Within HSE06//r²SCAN+rVV10, rearranged F-containing amorphous Al$_2$O$_3$ after replacement of 3.6 O/nm² with 2 F each (cell area 1.11 nm²) (remark: a rebuilt layer, which a real surface needn't reach; one patch of a glass that a learned potential made) is found to have a lowest unoccupied level of the slab's upper half (relative to vacuum) of -2.95 eV.